| formula | symmetry | system | theory | remark | result |
|---|---|---|---|---|---|
| RuMg | P-6m2, hexagonal | - | r²SCAN | without LO-TO splitting | top zone-centre optical mode 326 cm^-1 |
| Nb2VCN2 | P-6m2, hexagonal | - | PBEsol | - | theoretical density 7.563 g/cm³; mean nearest-neighbor separation 2.150 Å; cell length a 2.902 Å; lattice parameter c 8.331 Å; mean bond length between the V site and its 6 nearest neighbours 2.098 Å |
| ordered Hf0.5Ti0.5N | R3m, rhombohedral | - | r²SCAN | - | theoretical E_g 0.00 eV |
| antifluorite Rb2S | Fm-3m, cubic | +1.5% uniaxial strain along [001] | PBE | - | effective mass of electrons 0.34 m_0 |
| elpasolite Cs2AgSbCl6 | - | - | PET-OMAD-S (machine-learned potential) | - | polycrystalline longitudinal sound velocity 3.299 km/s; transverse elastic wave velocity in the polycrystal 1.605 km/s; θ_D^el 173.7 K |
| Mo | Im-3m, cubic | +1.6% biaxial strain in the (001) plane, other dimensions held | r²SCAN | - | basal-plane ρλ 6.607 10⁻¹⁶ Ω m²; ρ × λ parallel to the c axis 6.494 10⁻¹⁶ Ω m²; strain energy per atom 15.76 meV atom⁻¹; mean in-plane stress σ_∥ (positive = tensile) 9.622 GPa |
| TaW | Pm-3m, cubic | - | r²SCAN | - | ΔH_f -0.10 eV/atom |
| Cu2MoRu | P4/mmm, tetragonal | - | PBEsol | - | compression modulus 234 GPa |